DFT results

MgRbH2F [P4/mmm, tetragonal], +2.25% [110] uniaxial strain, lateral dimensions fixed; PBEsol+D4; static ε_r: 8.8
CoLuH6 [R-3m, rhombohedral]; DFT-r2SCAN; static ε_r: 40.1
Na2HPS4 [Cm]; DFT-r2SCAN; static ε_r: 6.5
MgCd5S4Te2 [Pmm2, orthorhombic]; DFT-PBEsol (remark: doubtful); static ε_r: 10.3
AlLi2O2F [P-3m1, trigonal]; DFT-PBEsol; static ε_r: 10.3
BiBa4P3O10 [P1, triclinic]; DFT-PBEsol; static ε_r: 19.2
Cu2BaO4 [I4_1/a, tetragonal]; DFT-PBEsol (remark: doubtful); static ε_r: 14.6
Ag2ScLaF8 [I4/mmm, tetragonal]; r²SCAN+D3(BJ)-ATM; static ε_r: 10.9
Cs5HBr4 [C2/m, monoclinic]; DFT-r2SCAN; static ε_r: 6.2
OsTeSe [Pmn2_1, orthorhombic]; DFT-PBEsol (remark: doubtful); static ε_r: 26.1
Tl2MgCaBrCl5 [P1, triclinic], at 4 GPa; DFT-r2SCAN; static ε_r: 11.5
ZnCdMgSe3 [R3m, rhombohedral]; DFT-PBEsol (remark: doubtful); static ε_r: 9.6